P6/mmm NbB2(10-11) contact to F-43m SiC(110); r2SCAN+rVV10 with HSE06 band edges (remark: this method failed a lab check: a barrier's change between two metals on one substrate); electron barrier 1.01 eV; hole barrier 1.21 eV
P-1 In4Sn3O12(001) on P4/nmm NaMgAs(001); r2SCAN+rVV10 with HSE06 band edges; valence offset (film less substrate) -3.10 eV; conduction offset (film less substrate) -2.08 eV
I-42d CuGaS2(101)/Fm-3m Na2Se(111); r2SCAN+rVV10; work of separation 0.432 J/m²; shortest distance across 2.27 Å; interface dipole 1.67 eV
Fm-3m Cu(100)/I-4 ZnIn2Se4(100); r2SCAN+rVV10; shortest distance across 2.34 Å; interface dipole -0.919 eV
single-layer arsenene/Ir(100); r2SCAN+rVV10 with HSE06 band edges (remark: the sheet didn't stay whole; this method failed a lab check: a barrier's change between two contacts, against spectra); electron barrier 0.884 eV; hole barrier 1.22 eV
P6/mmm ZrB2(10-11)/C2/m As2Te3(001); r2SCAN+rVV10; shortest distance across 2.01 Å; interface dipole -0.302 eV
P63/mmc MoS2(0001)/Fm-3m LiF(100) heterostructure; r2SCAN+rVV10 with HSE06 band edges; valence offset (film less substrate) 3.57 eV; conduction offset (film less substrate) -6.83 eV
Fm-3m Ag(100)/Pm-3m CsAu(110), fit 2; r2SCAN+rVV10 (remark: this method failed a lab check: work of separation); work of separation 1.04 J/m²
Nb3Zr/amorphous SiO2; r2SCAN meta-GGA (remark: a learned potential made the glass); effective work function 3.66 eV; work function of the parted electrode 3.54 eV; unrelaxed work of separation 2.40 J/m²
P42/mnm MgF2(110)/F-43m TbNiSb(110) heterostructure; r2SCAN+rVV10 with HSE06 band edges (remark: 4f levels left out); valence offset (film less substrate) -7.32 eV; conduction offset (film less substrate) 1.87 eV
Fd-3m Gd2Sn2O7(110) on Cmc21 Gd3GaO6(110); r2SCAN+rVV10; work of separation 1.07 J/m²; shortest distance across 2.14 Å; interface dipole 0.304 eV
R-3m Bi2Te2S(0001) on P-1 HfZrO4(001) [baddeleyite (001)]; r2SCAN+rVV10 with HSE06 band edges; valence offset (film less substrate) 2.53 eV; conduction offset (film less substrate) -2.60 eV